DFT results

Y2Ir2Si in C2/c, interstitial N by r²SCAN -> ΔM$_{tot}$ of the cell on adding one N atom 0.00 μB
Zr$_{3}$PbO in #63, nitrogen interstitial defect (N$_\text{i}$) by r²SCAN -> ΔM$_{tot}$ of the cell on adding one N atom 0.00 μB